formula; case; theory; remark; result
gaseous GeH2(C2H4); name: (ethylene)dihydridogermanium; ωB97M-V without VV10//ωB97X-D3(BJ); -; dipole moment 2.05 D
gaseous tfac; name: the neutral radical of the trifluoroacetylacetonato ligand; ωB97M-V without VV10//ωB97X-D3(BJ); -; dipole moment 0.63 D
gaseous ZrCl(OMe)3; name: chlorotrimethoxozirconium; ωB97M-V without VV10//ωB97X-D3(BJ); -; dipole moment 3.70 D
gaseous PtCl2(PMe3)2; -; PBE0-D3(BJ); -; "dipole moment 0.01 D; HOMO energy -6.09 eV; calculated HOMO-LUMO gap 5.33 eV; zero-point energy 611.0 kJ/mol; standard entropy at 298 K 583 J/(mol K); harmonic wavenumber of the strongest infrared band 967 cm-1"
gaseous SeO(OH); name: hydroxooxoselenium; ωB97M-V without VV10//ωB97X-D3(BJ); -; dipole moment 1.43 D
gaseous Ni(acac)2; acac: acetylacetonate; PBE0-D3(BJ); a ground state's spin is unsure; "dipole moment 0.00 D; HOMO energy -6.22 eV; calculated HOMO-LUMO gap 5.15 eV; zero-point energy 597.6 kJ/mol; standard entropy at 298 K 535 J/(mol K)"
gaseous In(PH3); name: (phosphine)indium; ωB97M-V without VV10//ωB97X-D3(BJ); -; dipole moment 1.97 D
gaseous MoI3; name: molybdenum triiodide; ωB97M-V without VV10//ωB97X-D3(BJ); -; dipole moment 0.00 D